First-principles data

(111) face of silicon with F at a coverage of 0.9 nm⁻² substituting for H in an original termination of one H per outermost atom, recoil ejection of SiF from the surface, recoil: 8.119 eV to whole SiF, direction: outward normal, Si-Si bonds to surface: 3, depth of group's Si below highest atom: 1.63 Å, cell: 1.15 nm², temperature: 0 K, one trajectory; r2SCAN molecular dynamics; SiF displacement along the outward normal at t = 119.8 fs: 3.51 Å